Calculations on B2NSb (R3m) with DFT (r2SCAN) yield a volume per atom of 12.2 Å³ per atom.